Calculated properties

interstitial O near the interface of SiO2 on the polar faces of GaN, 0.8 Å into the amorphous SiO2 from interface 1, the Ga face, (0001), of GaN against SiO2, bonded to 2 Ga + 1 Si at charge +1, bonded to 1 Ga + 1 Si at charge -2
functional: HISS
remark: one site in one model; a metastable level in HSE06; the defect moves or rebonds away from this site; the same calculation in HSE06 missed its lab check
trap energy E_T − E_V for the 0/-1 transition, with respect to the GaN valence band: 2.75 eV
trap energy E_T − E_V for the -1/-2 transition, with respect to the GaN valence band: 2.43 eV

near-interface O interstitial at Al2SiO5 on GaN(0001), 0.0 Å into the amorphous Al2SiO5 from interface 2, the N face, (000-1), of GaN against Al2SiO5, bonded to 1 Al + 3 Ga at charge +2, bonded to 1 Ga + 2 Si at charge -2
functional: TASK
remark: one site in one model; a metastable level in HSE06; the same calculation in HSE06 missed its lab check
trap energy E_T − E_V for the 0/-1 transition, with respect to the GaN valence band: 2.21 eV
trap energy E_T − E_V for the -1/-2 transition, with respect to the GaN valence band: 2.01 eV

O-substituted N dangling bond with two Si back-bonds near the Si3N4/polar GaN interfaces, interface 2, GaN (000-1) (N face)/amorphous Si3N4, d = 2.5 Å into the Si3N4
functional: HISS
remark: one site in one model; one charge is only metastable; its depth differs with its charge; the same calculation in HSE06 missed its lab check
trap energy E_T − E_V for the 0/-1 transition, with respect to the GaN valence band: 4.31 eV
trap energy E_T − E_V for the 0/-2 transition, with respect to the GaN valence band: 4.20 eV

interstitial O near the interface of Al2O3 on GaN(0001), 5.1 Å into the amorphous Al2O3 from interface 2, the N face, (000-1), of GaN against Al2O3, bonded to 2 Al + 1 O at charge 0, bonded to 3 Al at charge -2
functional: HSE06
remark: one site in one model; this method missed its lab check
trap energy E_T − E_V for the 0/-2 transition, with respect to the GaN valence band: 1.24 eV
E_C − E_t (0/-2, GaN): 1.97 eV
defect level (0/-2) above E_V of a-Al2O3: 2.14 eV
trap depth below the conduction band of amorphous Al2O3, 0/-2 transition: 3.30 eV

near-interface H interstitial at HfO2 on GaN(0001), depth 5.1 Å in GaN from interface 2 (N-polar (000-1) GaN/HfO2), q = +1: bonded to 1 N, q = -1: bonded to 3 Ga
functional: HSE06
remark: one site in one model; this method missed its lab check
trap energy E_T − E_V for the +1/-1 transition, with respect to the GaN valence band: 3.04 eV
E_C − E_t (+1/-1, GaN): 0.17 eV
defect level (+1/-1) above E_V of a-HfO2: 3.67 eV
trap depth below the conduction band of amorphous HfO2, +1/-1 transition: 1.88 eV

an N vacancy with added H near the interface of pseudomorphic Al0.25Ga0.75N on GaN(0001), 1.6 Å into the Al0.25Ga0.75N from interface 2, the N face, (000-1), of GaN against Al0.25Ga0.75N
functional: r²SCAN
remark: one site in one model; a metastable level in HSE06; the passivant doesn't stay bonded at the defect; the same calculation in HSE06 missed its lab check
trap energy E_T − E_V for the +2/+1 transition, with respect to the GaN valence band: 1.82 eV

gallium vacancy in the vicinity of the interface between a pseudomorphic Al0.5Ga0.5N layer and GaN(0001), d = 4.2 Å from interface 2 into GaN, (000-1) N-face of GaN abutting Al0.5Ga0.5N, NN: 4 N
functional: r²SCAN
remark: one site in one model; a metastable level in HSE06; a broken-symmetry spin state; the same calculation in HSE06 missed its lab check
trap energy E_T − E_V for the +1/0 transition, with respect to the GaN valence band: 0.05 eV